{"compound": "Cs2SnO3", "space_group": "Cmcm", "method": "r2SCAN+rVV10", "theoretical least direct gap [eV]": 3.30}